First-principles data

[r²SCAN+rVV10] fluorinated beta-Ga2O3(010), 11.6 F/nm², ligand transfer F* + AlCl(CH3)2 → Cl* + AlF(CH3)2, which hands Cl to a top Ga atom (originally bonded to 3 F and 2 O), surface area of 1.37 nm² per cell (remark: the surface is metastable, as it has a lower form): interatomic Cl-Ga distance in the activated complex (bond made by the reaction) = 2.23 angstrom, interatomic Al-F distance in the activated complex (bond made by the reaction) = 1.76 angstrom, Al-Cl separation at the saddle point (bond broken in the reaction) = 2.97 angstrom, minimum possible magnitude of the TS imaginary frequency = 149 cm⁻¹